amorphous In-Ga-Zn oxide (In:Ga:Zn = 1:2:1), O atom (neighbours Ga at 1.80 Å (which has 4 O), In at 2.14 Å (6 O), In at 2.15 Å (5 O)), defect-free, quenched sample 1
functional: LAK ΔSCF on r2SCAN geometries
remark: not checked against measurements; a learned potential made the glass
O 1s binding energy relative to the average for oxygen in the defect-free film: -0.36 eV

the Σ19 (116)[1-10] symmetric tilt grain boundary in bcc Fe
functional: DFT-r2SCAN
remark: this method missed its lab check; r2SCAN probably overstates its magnetism
grain boundary energy: 1.376 J/m^2
interfacial excess volume per unit area: 0.24 Å

BAs [F-43m], extrinsic stacking fault on (111), repeated every 53 Å
functional: TASK on r2SCAN geometries
remark: not checked against measurements; a shift away from the gap comes only from the repetition
calculated band gap reduction: 0.004 eV
valence band maximum relative to that of the perfect crystal: 0.038 eV
conduction band offset relative to the perfect crystal (positive upward): 0.034 eV

alpha-quartz SiO2, Pt incorporated on the Si sublattice, charge +1, spin 1/2, about C2 symmetry, nucleus: Pt with 4 O at 1.83 to 1.89 Å, part of the defect and with the most spin
functional: DFT-HSE06
remark: transition-metal guests' couplings missed their lab check; the ground state is unsure; much of the isotropic part may be the PAW potential's error; the orbital term is left out, and may be large
smallest-magnitude principal ¹⁹⁵Pt HFCC: -889 MHz
¹⁹⁵Pt principal hyperfine coupling constant (second largest in magnitude): -900 MHz
¹⁹⁵Pt principal hyperfine coupling constant (largest in magnitude): -1063 MHz
core-polarization part of the isotropic ¹⁹⁵Pt hyperfine coupling: -762 MHz

aqueous reaction Si(NHSiH3)F2-NHSiH3 + F⁻ (Si–N cleavage, SiN_x cluster model), 3 further explicit waters, etchant at 1 mol/L, associative path
functional: PBE0-D3(BJ)/SMD//B3LYP-D4
remark: this method missed its lab check; ωB97M-V's Si-N barriers are far below those from measured etch rates
largest free energy barrier at 25 °C measured from the reactants or any preceding on- or off-pathway minimum: 61.9 kJ/mol
common logarithm of the transition-state theory (TST) rate per bond per second in 1 molar etchant at 25 °C: 1.9

monoclinic HfO2 [P21/c], Hg on Hf's site, net spin 1 μB at charge -3 and 0 μB at charge -4, in a metastable form at charge -4
functional: DFT-r2SCAN
remark: one charge is never the lowest (negative U); the host also self-traps holes; such energies were too low in their lab check
vertical PL energy, valence band hole captured by the defect at q = -4: 2.34 eV

O(2×1)/Mo(110) with threefold-hollow adsorption at θ_O = 0.5, surface Mo atom (bonded to O and 10 Mo, and to O of the adsorbate; 1.1 Å below the adsorbate-free surface's top heavy atom) beside reacted HCOOH (split into CHO2 (on Mo) and H (on O)), coverage 0.89 per nm²
functional: r2SCAN on r2SCAN+rVV10 geometries
remark: other products may be lower
Bader charge on Mo in the ground state: 0.59 e
Bader charge of Mo with the core hole (hole charge included): 0.15 e

amorphous In-Ga-Zn-O (In:Ga:Zn = 2:1:2), H atom (neighbours In at 1.81 Å (which has 5 O), In at 2.00 Å (5 O); nearest O at 2.43 and 2.63 Å) at interstitial H (charge -1; as H on metal; nearest metals In at 1.8 Å, In at 2.0 Å, In at 3.0 Å, Ga at 3.0 Å and Zn at 3.2 Å)
functional: DFT-r2SCAN
remark: such values missed their lab check, which had only other elements; a learned potential made the glass; usually not the lowest form at this charge
C_Q (e²qQ/h) of ²H: 0.042 MHz
quadrupolar asymmetry parameter ηQ: 0.70

BN [F-43m], in tension along [100], other stresses relaxed
functional: DFT-r2SCAN
remark: past the first instability in r2SCAN
B-N bond length (most elongated bond of this type) under a tensile strain of 27.5%: 1.712 Å
B-N bond length (most elongated bond of this type) under a tensile strain of 30%: 1.729 Å
B-N bond length (most elongated bond of this type) under a tensile strain of 32.5%: 1.747 Å
B-N bond length (most elongated bond of this type) under a tensile strain of 35%: 1.766 Å
B-N bond length (most elongated bond of this type) under a tensile strain of 37.5%: 1.785 Å
B-N bond length (most elongated bond of this type) under a tensile strain of 40%: 1.804 Å

a-Al2O3 slab with 7.2 surface OH per nm², reaction [CH3S]* + MoCl5 → Cl* + [CH3S]MoCl4 at a full inhibitor layer of methanethiol (bound by MeSH + OH* → CH3S* + H2O; 4.5 per nm²), 1.11 nm² cell, gas at 10 Pa
functional: transition-state theory on rev-vdW-DF2//r2SCAN+rVV10
remark: not checked against measurements; from a constrained structure, not a true saddle; one patch of a glass that a learned potential made; the products lie above the transition state; the slab has a lower form; with estimated vibrations
Arrhenius activation energy of the reaction from the adsorbed state at 400 °C: 0.31 eV
log10 of the rate constant from the adsorbed state in s⁻¹ at 400 °C: 10.9
base-10 logarithm of the reactive sticking coefficient, 400 °C: 0.0

W [Im-3m], free-standing 0.9 nm thick (110) film, 4 atomic layers, 300 K, current along [1-1-1]
functional: DFT-r2SCAN
remark: not checked against measurements
G_ball/W: 14.8 G₀/nm
ballistic Landauer conductance per cross-sectional area G/A: 1.28 ×10¹⁵ S/m²
ratio of ballistic conductance per cross-sectional area to that of the bulk: 1.53
conductivity relative to bulk at the same constant relaxation time: 1.21

amorphous In-Ga-Zn-O (In:Ga:Zn = 10:1:1), In atom (bonded to 5 O at 2.00 to 2.17 Å), defect-free, quenched sample 1
functional: r2SCAN with semicore states
remark: such values missed their lab check, which had only other elements; a learned potential made the glass; the sign means little, as η is near 1
¹¹⁵In quadrupolar coupling constant C_Q: 214 MHz

amorphous In-Ga-Zn-O (In:Ga:Zn = 4:2:3), In atom (neighbours O at 2.08, 2.10, 2.12, 2.13 and 2.22 Å; nearest metal Zn at 2.97 Å; 4.73 Å from the defect) at an O vacancy (charge +1; the missing O was bonded to 3 In; nearest metals In at 2.1 Å, In at 2.1 Å, In at 2.5 Å, Zn at 2.9 Å and In at 3.3 Å)
functional: HSE06 on r2SCAN geometries
remark: not checked against measurements; a learned potential made the glass; it may ionize in a larger cell; this method's Ga and In couplings were 30 to 70% too small in two measured radicals; the isotropic part lacks core polarization; this form is never the stable one in HSE06
Fermi contact term for ¹¹⁵In: 127 MHz
smallest-magnitude principal value of the ¹¹⁵In hyperfine tensor: 124 MHz
A_mid(¹¹⁵In) (hyperfine principal value of intermediate magnitude): 124 MHz
¹¹⁵In hyperfine coupling tensor principal component (largest in magnitude): 134 MHz

B1 MgO, defect pair of B incorporated on the Mg sublattice and the H interstitial, charge +2, Cs symmetry, atom: the defect's H, with 1 O as neighbours
functional: DFT-r2SCAN
largest eigenvalue of the on-site force-constant matrix (all other atoms held fixed): 44.1 eV/Å²
middle eigenvalue of the on-site force-constant matrix with all other atoms held fixed: 3.10 eV/Å²
smallest eigenvalue of the on-site force-constant matrix with all other atoms held fixed: 1.73 eV/Å²
harmonic ZPE(H) − ZPE(D): 89 meV

beta-Si3N4 [P63/m], defect pair of Ti incorporated on the Si sublattice and the H interstitial, charge -2, spin 1/2, about Cs symmetry
functional: DFT-HSE06
total hydrogen spin population: 0.01 electrons
total nitrogen spin population: 0.10 electrons
total silicon spin population: 0.05 electrons
total titanium spin population: 0.84 electrons

wz-GaN:Zn,Mo with 6.25% Zn and 2.08% Mo as percentages of all cation sites, stress-free, one quasi-random Ga44Zn3MoN48 cell
functional: r2SCAN+rVV10
effective coordination of Ga atoms: 4.0
average length of bonds to Ga: 1.943 Å
effective coordination of Zn atoms: 3.9
average length of bonds to Zn: 2.013 Å
effective coordination of Mo atoms: 4.0
average length of bonds to Mo: 1.872 Å